First-principles data

Formula  Space group  System  Method  Remark  Work function [eV]
Sn$_{4}$Zn$_{2}$Sr$_{3}$  -  slab model of the (110) surface, ~9 Å thick, indexed on the ordered crystal's axes, outermost Sn replaced by Pb  HSE06  -  3.2
AuAl  Pnma  (010) surface, 5.3 Å film  LDA+SOC  -  4.4
TaPd2Cu  P4/mmm  (110) surface, 10.0 Å film  HSE06  -  4.4
Hf$_{2}$YN$_{3}$  -  slab model of the (11$\bar{2}$0) surface, ~10 Å thick, indexed on the ordered crystal's axes, outermost Y replaced by Sc  HSE06  -  2.7
Co$_{3}$Fe$_{2}$(0001) surface  #166  8.1 Å slab  PBEsol  -  4.4
InCo$_{2}$Hf$_{2}$  -  slab model of the (100) surface, ~7 Å thick, indexed on the ordered crystal's axes, outermost Co replaced by Mn  PBEsol  -  3.9
NbW2Mo8  C2/m  (100) surface, 16.8 Å film  SOGGA  -  4.0
SrLaZn2Si2  P-3m1  (11-20) surface, 8.4 Å film  r2SCAN  -  3.2
Ag$_{4}$SiSe$_{4}$(010) surface  #8  4.4 Å slab  PBEsol  -  5.3
BaMg2Ag2Ga2  R-3m  (10-11) surface, 11.6 Å film  BLYP  -  2.8
Cu7Al3  C2/m  (100) surface, 6.4 Å film  HISS  doubtful  4.5
Pd$_{4}$Ge(100) surface  #65  8.0 Å slab  HSE06  -  4.6
CaSr$_{2}$BaSb$_{2}$O(100) surface  #107  12.3 Å slab  r2SCAN  -  2.9
Hf2NiGeSi  C2/m  (010) surface, 7.7 Å film  r2SCAN+rVV10  -  4.5
CoTi(100) surface  #62  5.2 Å slab  r2SCAN  -  3.4
GaEr(100) surface  #63  4.3 Å slab  PBEsol  -  2.6
Rh2Ni3  Immm  (001) surface, 12.8 Å film  SOGGA  -  4.8
Au$_{4}$Mg$_{5}$Ge(110) surface  #123  9.2 Å slab  r2SCAN  -  4.0
CaC$_{12}$  #191  ultrathin sheet, 2-layer slab  SCAN+rVV10  -  3.5
CoY$_{3}$Te(010) surface  #11  9.7 Å slab  PBEsol  -  3.1
HfZrCSi  -  (110) film, about 12 Å thick (on the ordered crystal's own axes), with Ge for the outermost Si  r2SCAN  -  4.7
PdNi4  -  (110) film, about 9 Å thick ({100} on the underlying cubic axes), with Fe for the outermost Pd  HSE06  doubtful: the run may have ended in a false, metastable or unconverged electronic or spin state  4.0
Sn$_{4}$Ni$_{2}$Pt(0001) surface  #166  8.9 Å slab  PBEsol  -  3.9
IrTi$_{2}$Ge$_{2}$(001) surface  #12  8.4 Å slab  HSE06  -  4.0
BiSrBaF$_{2}$(100) surface  #107  4.1 Å slab  HSE06  doubtful  3.5
CuNi$_{2}$Zr(100) surface  #139  7.6 Å slab  r2SCAN  -  4.0
Ta3MoN4  P2/m  (110) surface, 12.5 Å film  r2SCAN  -  4.4
AlCu$_{4}$Pt$_{3}$(11$\bar{2}$0) surface  #160  6.8 Å slab  PBEsol  -  4.8
InPt$_{2}$Y(100) surface  #11  10.5 Å slab  PBEsol  -  3.7
CuNiIrBa(11$\bar{2}$0) surface  #160  4.2 Å slab  HSE06  doubtful  3.6
ordered YPt$_{2}$In$_{0.5}$Al$_{0.5}$(10$\bar{1}$0) surface  #164  7.7 Å slab  r2SCAN  -  3.8
HfY$_{2}$N$_{3}$(11$\bar{2}$0) surface  #164  10.0 Å slab  HSE06  -  2.9